DFT results

Task: estimate the LDA result for Bi2HfO6Pb in R3 (lattice parameters set to PbBi2TiO6 values) (remark: doubtful).
Answer: conduction-band effective mass 0.96 m0

Task: estimate the r²SCAN result for matlockite-type SrFBr in P4/nmm.
Answer: conduction-band effective mass 0.52 m0

Q: What does PBEsol give for an isolated sheet of I6PbSn (+4.8% equibiaxial in-plane strain) (remark: doubtful)?
A: The conduction-band effective mass is 3.04 m0.

Q: What does r²SCAN give for LuO7Si2Y in C2/m (under biaxial strain of -1% in the (100) plane)?
A: The conduction-band effective mass is 0.50 m0.

Task: estimate the PBE result for BiNaO6Ti2 in C2/m (under biaxial strain of +2% in the (100) plane).
Answer: conduction-band effective mass 1.70 m0

Q: What does WC give for BiFeLiNbO6 in Pm (remark: doubtful)?
A: The conduction-band effective mass is 1.36 m0.

Task: estimate the r²SCAN result for brannerite-type O6V2Zn ([010] axis strained uniaxially by -2.4%) (remark: doubtful).
Answer: conduction-band effective mass 1.70 m0

Q: What does PBEsol give for WO3 in Pm-3m (-0.5% biaxial strain in the (001) plane) (remark: doubtful)?
A: The conduction-band effective mass is 0.23 m0.
When unstrained WO3 (P21/c) is measured, the electron mass is 0.9 m_e (298 K, approximate value).

Q: What does PBE give for LaYAl2O6 in P4/mmm?
A: The conduction-band effective mass is 0.53 m0.

Task: estimate the PBEsol+D3(BJ) result for CdMgSSe in P3m1 ([11-20] axis strained uniaxially by +1.2%).
Answer: conduction-band effective mass 0.16 m0

Q: What does PBE give for NbO5V in Cm (under biaxial strain of +1.5% in the (001) plane)?
A: The conduction-band effective mass is 1.24 m0.

Q: What does PBEsol give for Al2InN4Y in C2/m?
A: The conduction-band effective mass is 0.49 m0.

Q: What does r²SCAN give for O4SiTi in F-43m (6 GPa)?
A: The conduction-band effective mass is 3.38 m0.

Task: estimate the r2SCAN+D4+SOC result for AgCuS3Th in Cmcm (remark: doubtful).
Answer: conduction-band effective mass 1.39 m0

Task: estimate the PBE result for O3SnZn in C2/m ([100]–[010] shear strain: +2.25%).
Answer: conduction-band effective mass 0.16 m0

Q: What does PBE+D3(BJ) give for Cd2HgS4Zn in P3m1?
A: The conduction-band effective mass is 0.09 m0.

Q: What does r²SCAN give for an isolated sheet of Ga3NP2?
A: The conduction-band effective mass is 0.14 m0.

Q: What does revPBE give for Sc3InN4 in C2/m (-1.5% biaxial strain in the (001) plane, other dimensions held)?
A: The conduction-band effective mass is 0.46 m0.

Task: estimate the LDA result for an isolated sheet of Bi5SbTe9.
Answer: conduction-band effective mass 0.09 m0

Q: What does LDA give for rhombohedral LaAlO3 in R-3c (+3% biaxial strain in the (11-20) plane, other dimensions held)?
A: The conduction-band effective mass is 0.61 m0.

Q: What does r²SCAN give for BrClF2Pb2 in P4mm?
A: The conduction-band effective mass is 0.46 m0.

Task: estimate the PBEsol result for AlBi2FeO6 in R3 (remark: not the ground state; doubtful).
Answer: conduction-band effective mass 3.84 m0

Task: estimate the PBEsol result for HfO8Zr3 in Amm2.
Answer: conduction-band effective mass 0.79 m0

Q: What does PBEsol give for GeO8SiSn2 in C2 (under biaxial strain of -0.5% in the (001) plane)?
A: The conduction-band effective mass is 0.46 m0.

Task: estimate the GFN1-xTB (tight binding) result for 21R-CSi (+1.6% equibiaxial strain in (0001), other strain components zero).
Answer: conduction-band effective mass 0.58 m0
Experiment gives unstrained CSi (phase not stated) an electron mass of 0.6 m_e.

Q: What does PBE+D3(BJ) give for CuTe2Br in P21/c (on the lattice of CuTe2I)?
A: The conduction-band effective mass is 0.64 m0.

Q: What does rev-vdW-DF2 give for GeO8Si3 in P-4m2 (6 GPa)?
A: The conduction-band effective mass is 1.06 m0.

Task: estimate the PBE+U result for HfSiO4 in Cmmm.
Answer: conduction-band effective mass 0.52 m0

Task: estimate the PBE result for BaPbZr2O6 in Amm2.
Answer: conduction-band effective mass 0.64 m0

Task: estimate the PBEsol result for Al5As2P2Sb in Imm2.
Answer: conduction-band effective mass 0.35 m0

Q: What does vdW-DF-C09 give for O5Ta2 in Pmm2 ([001] axis strained uniaxially by +0.5%)?
A: The conduction-band effective mass is 0.55 m0.

Q: What does r²SCAN give for GaN8ScY6 in P2/m (remark: doubtful)?
A: The conduction-band effective mass is 0.24 m0.